First-principles data

RbPaGeO5 (C2/c) | r2SCAN shifted to the HSE06 gap with spin–orbit coupling | onset of direct absorption at 1 per μm: 5.30 eV | calculated onset above band gap: 0.40 eV | onset of direct absorption at 10 per μm: 5.96 eV | direct absorption at 589 nm: 0.00 per μm | efficiency of an ideal solar cell 0.5 μm thick by direct absorption: 0.0 %
Ba-Ag-Zn compound Ba4AgZn (P4/mmm) | r2SCAN+rVV10 | mean Bader charge (Ba): 0.73 e | mean Bader charge (Ag): -1.49 e | mean Bader charge (Zn): -1.44 e
sodium magnesium hydride Na6MgH8 (Fm-3m) | r²SCAN | nearest neighbours (Mg–H): 2.01 Å | nearest neighbours (Na–H): 2.35 Å
potassium neptunium titanium oxide K2Np3TiO12 (R-3m) | r2SCAN shifted to the HSE06 gap | refractive index at 589 nm (across c): 2.14 | refractive index at 589 nm (along c): 2.15
Ni-Au-Sn compound NiAu2Sn4 (R-3m) | r²SCAN | nearest neighbours (Ni–Au): 2.59 Å | nearest neighbours (Ni–Sn): 2.72 Å | nearest neighbours (Au–Sn): 2.76 Å
Ni-Cu-Al compound Ni5CuAl2 (I4/mmm) | r²SCAN | colour CIELAB (L*): 84 | colour CIELAB (a*): -1 | colour CIELAB (b*): 7 | colour CIELAB (C*): 7
Sc-Pt-In compound ScPt4In3 (I4/mmm) | r²SCAN | permittivity at 633 nm (ε1): -11 | permittivity at 633 nm (ε2): 12
yttrium rhodium antimonide Y2RhSb (Amm2), 121Sb Mössbauer parameters | r²SCAN | isomer shift against InSb (Sb): 1.88 mm/s | quadrupole coupling (Sb): 3.50 mm/s | field gradient Vzz (Sb): -7.98 ×10²¹ V/m² | field gradient's asymmetry (Sb): 0.02
thallium lead yttrium bromide TlPbYBr6 (P-31c) | r2SCAN+rVV10 | hole mass (in the ab plane): 0.95 m_e | hole mass (along c): 1.5 m_e
La-Cu-Zn compound LaCu3Zn (I4mm) | r²SCAN | mean Bader basin volume (La): 22.0 Å³ | mean Bader basin volume (Cu): 16.5 Å³ | mean Bader basin volume (Zn): 16.7 Å³
Ba-Ni-Ir-Sn compound Ba2NiIr3Sn4 (P-4m2) | r²SCAN | states at Fermi level with spin-orbit coupling: 0.74 per eV per atom
La4Si2O7Se3 (I41/amd) | r²SCAN | mean electron effective mass: 3.50 m_e
YTiTaO6 (yttrium titanium tantalate) (P-31c) | r²SCAN | bulk modulus: 169 GPa
rubidium cadmium lead germanide Rb4Cd2PbGe (Amm2) | r²SCAN | calculated least direct gap with spin-orbit coupling: 0.43 eV
CrB4 (Immm) | r²SCAN | nearest neighbours (B–B): 1.72 Å | nearest neighbours (Cr–B): 2.09 Å
Y2Ti2O5Te2 (I4/mmm) | r2SCAN+rVV10 | elastic constant (C11): 154 GPa | elastic constant (C12): 72.8 GPa | elastic constant (C13): 34.5 GPa | elastic constant (C33): 53.0 GPa | elastic constant (C44): 24.0 GPa | elastic constant (C66): 84.5 GPa
Ca2Pd3Ga2 (C2/m) | r²SCAN | elastic constant (C44): 43.7 GPa | elastic constant (C55): 22.0 GPa | elastic constant (C66): 31.4 GPa | elastic constant (C15): -0.3 GPa | elastic constant (C25): 1.0 GPa | elastic constant (C35): 10.5 GPa
CsAl3(Se2O5)3(SeO3)2 (P-62c) | r2SCAN shifted to the HSE06 gap | refractive index at 589 nm (across c): 1.82 | refractive index at 589 nm (along c): 1.85
LiAlS3O6Cl4 (Pnma) | r2SCAN with spin–orbit coupling | valence spin splitting: 0.00 meV | valence spin splitting coefficient α: 0.00 eV Å | conduction spin splitting: 0.00 meV | conduction spin splitting coefficient α: 0.00 eV Å
Mg3PdZn2 (Cmmm) | r²SCAN | permittivity at 633 nm (ε1): -26 | permittivity at 633 nm (ε2): 17
Ba-Ir-Al compound Ba2Ir3Al9 (Cmcm) | r²SCAN | states at the Fermi level: 0.27 per eV per atom
BaY2PtO5 (P4/mbm) | r²SCAN | calculated least direct gap slope with log volume: -1.08 eV | hydrostatic bulk modulus: 149 GPa
Mg2CdO2(SO4) (P-1) | r²SCAN | mean Bader basin volume (Mg): 5.1 Å³ | mean Bader basin volume (Cd): 16.0 Å³ | mean Bader basin volume (S): 3.4 Å³ | mean Bader basin volume (O): 15.0 Å³
silver bismuth zirconium sulfide AgBiZrS4 (Imma) | r²SCAN | electron mass (along b): 0.37 m_e | electron mass (along a): 0.43 m_e | electron mass (along c): 1.2 m_e
In-Ga-Sn compound InGaSn4 (Immm) | r²SCAN | resistivity times mean free path along worst axis: 9.63 ×10⁻¹⁶ Ω m²
thallium chromium sulfide TlCr3S5 (C2/m) | r2SCAN shifted to the HSE06 gap | refractive index at 589 nm (at 24° from c): 3.25 | refractive index at 589 nm (at 56° from a): 3.36 | refractive index at 589 nm (along b): 3.49
spinel tin nitride (Fd-3m) | r²SCAN | r2SCAN gap without the coupling: 0.92 eV; vs lab value: band gap 1.55 eV (γ, spinel)
calcium indium antimonide Ca11InSb9 (Iba2) | r2SCAN+rVV10 | electron density of states mass: 3.7 m_e | effective density of conduction states at 300 K: 1.8e+20 per cm³ | distance to the next conduction band: 0.00 eV | hole mass: 0.47 m_e | hole density of states mass: 1.1 m_e | effective density of valence states at 300 K: 2.9e+19 per cm³
Zr-Ta-Mo compound Zr2Ta3Mo (R-3m) | r²SCAN | wavelength (dip in reflectance): 720 nm | reflectance (dip in reflectance): 56 %
TlCaBiO4 (Imma) | r²SCAN | field gradient Vzz (Tl): -8.79 ×10²¹ V/m² | field gradient's asymmetry (Tl): 0.35 | field gradient Vzz (Ca): -0.21 ×10²¹ V/m² | field gradient's asymmetry (Ca): 0.84 | quadrupole coupling size (Ca): 0.209 MHz | highest NQR line (Ca): 0.041 MHz
strontium lanthanum platinum oxide Sr2LaPtO6 (Fm-3m) | r²SCAN | reflectance (450 nm): 13 % | reflectance (550 nm): 10 % | reflectance (633 nm): 11 % | reflectance (650 nm): 11 %
aluminum plutonium fluoride AlPuF6 (Fm-3m) | r2SCAN+U | formation energy: -3.96 eV/atom